First-principles data

HfRu(110) grown on GdGaO₃(001) by r²SCAN+rVV10 (remark: this method failed a lab check: work of separation) → interfacial work of separation 2.93 J/m^2
VN(100) grown on RbNdSe₂(0001) by r²SCAN+rVV10 (remark: this method failed a lab check: work of separation) → interfacial work of separation 0.26 J/m^2
Ge₂ON₂(110) grown on SiSe₂(100) by r²SCAN+rVV10 → interfacial work of separation 0.24 J/m^2, minimum distance across the interface d_min 2.61 angstrom, interface dipole 1.09 eV
P6/mmm YGa2(10-11) on R-3m PdCoO2(01-12) by r²SCAN+rVV10 → interfacial work of separation 2.28 J/m^2, minimum distance across the interface d_min 1.97 angstrom, work function of YGa₂ minus that of PdCoO₂ -0.89 eV
P63mc BeO(10-10) on Fm-3m PbSe(100) by r²SCAN+rVV10 → interfacial work of separation 0.81 J/m^2, minimum distance across the interface d_min 2.50 angstrom, interface dipole 0.24 eV
InGaN₂(010) [wurtzite (10-10)] grown on MgPSe₃(0001) by r²SCAN+rVV10 → interfacial work of separation 0.49 J/m^2, minimum distance across the interface d_min 2.87 angstrom, interface dipole 0.20 eV
P-4m2 InGaP2(100) [zincblende (110)] on P-4m2 Ga2AsP(112) [zincblende (110)], fit 4 by r²SCAN+rVV10 → interfacial work of separation 1.93 J/m^2, closest atomic contact across the interface 2.34 angstrom, interface dipole 0.14 eV
Pd(111) on PtSi(011) by r²SCAN+rVV10 (remark: this method failed its lab check) → interfacial work of separation 3.63 J/m^2, work of adhesion (limited to the metal's work of cohesion) 3.63 J/m^2, contact angle (CA) 23 deg
Cr₂AlC(0001) grown on SrV₂O₆(100) by r²SCAN+rVV10 (remark: this method failed a lab check: work of separation) → interfacial work of separation 1.09 J/m^2
Nb₅N₆(101̄0) grown on TiAl₃(112) by r²SCAN+rVV10 → interfacial work of separation 3.29 J/m^2, minimum distance across the interface d_min 2.03 angstrom, work function of Nb₅N₆ minus that of TiAl₃ -0.64 eV
Pt₃Te₄(0001) grown on RuAs₂(010) by r²SCAN+rVV10 (remark: this method failed a lab check: work of separation) → interfacial work of separation 0.65 J/m^2
Mg₂PN₃(100) grown on cubic GeTe(110) by r²SCAN+rVV10 → interfacial work of separation 0.63 J/m^2, minimum distance across the interface d_min 1.88 angstrom, interface dipole -1.52 eV
Cu(001) on TiB(210) by r²SCAN+rVV10 → interfacial work of separation 3.78 J/m^2, work of adhesion (limited to the metal's work of cohesion) 3.78 J/m^2, contact angle (CA) 29 deg, interfacial separation 1.61 angstrom
two-layer NbTe₂Br₂ slab by r²SCAN+rVV10 (remark: this method failed a lab check: work of separation) → work of adhesion 0.242 J/m^2
Pt₂Te₃(0001) grown on TiTc(110) by r²SCAN+rVV10 → interfacial work of separation 2.02 J/m^2, minimum distance across the interface d_min 2.58 angstrom, work function of Pt₂Te₃ minus that of TiTc -0.01 eV
La₃TaO₇(110) grown on CaF₂(111) by r²SCAN+rVV10 → interfacial work of separation 0.85 J/m^2, minimum distance across the interface d_min 2.24 angstrom, interface dipole -1.15 eV